DFT results

1. Hf12N13 (P31m): r2SCAN shear modulus 173 GPa, Young's modulus 422 GPa